{"compound": "3R-WS2", "space_group": "R3m", "system": "-2.4% uniaxial strain along [1-100], other dimensions held", "method": "r2SCAN+D3(BJ)", "wavenumber of the lowest-lying optical phonon at the Brillouin zone centre (negative if imaginary) [cm-1]": 301.7}
{"compound": "W₂IrCuAl₂", "space_group": "F222", "method": "DFT-HSE06", "wavenumber of the lowest-lying optical phonon at the Brillouin zone centre (negative if imaginary) [cm-1]": 97.45}
{"compound": "RuPdP", "space_group": "F4̄3m", "method": "DFT-HSE06", "wavenumber of the lowest-lying optical phonon at the Brillouin zone centre (negative if imaginary) [cm-1]": 251.4}
{"compound": "ZrSc₂Pt₃Pd₃In₃", "space_group": "Imm2", "method": "DFT-r2SCAN", "wavenumber of the lowest-lying optical phonon at the Brillouin zone centre (negative if imaginary) [cm-1]": 24.61}
{"compound": "B19 WIr", "system": "-0.75% biaxial strain in the (100) plane", "method": "PET-OMat-S (machine-learned potential)", "wavenumber of the lowest-lying optical phonon at the Brillouin zone centre (negative if imaginary) [cm-1]": 95.53}
{"compound": "La₂Ba₂S₃OCl₂", "space_group": "Pm", "method": "DFT-r2SCAN", "wavenumber of the lowest-lying optical phonon at the Brillouin zone centre (negative if imaginary) [cm-1]": -92.40, "average ε_∞": 3.715, "orientationally averaged refractive index in the long-wavelength limit": 1.927}
{"compound": "Ag2SiSe3", "space_group": "P21/c", "system": "-2.4% uniaxial strain along [010]", "method": "PET-OMat-S (machine-learned potential)", "wavenumber of the lowest-lying optical phonon at the Brillouin zone centre (negative if imaginary) [cm-1]": 19.79}
{"compound": "ordered In₀.₂Ga₀.₆Al₀.₂As₀.₄Sb₀.₆", "space_group": "Cm", "system": "at 3 GPa", "method": "PET-MAD-S 1.6 (machine-learned potential)", "wavenumber of the lowest-lying optical phonon at the Brillouin zone centre (negative if imaginary) [cm-1]": 39.48}